cubic GaCr₃O [No. 221] (under an applied pressure of 10 GPa) was studied in GGA-PBEsol (remark: without LO-TO splitting), where its top zone-centre optical mode equals 565 1/cm.
Within GGA-PBE, hexagonal ruthenium monosilicide [No. 187] is found to have an atomic volume of 13.6 Å³ per atom.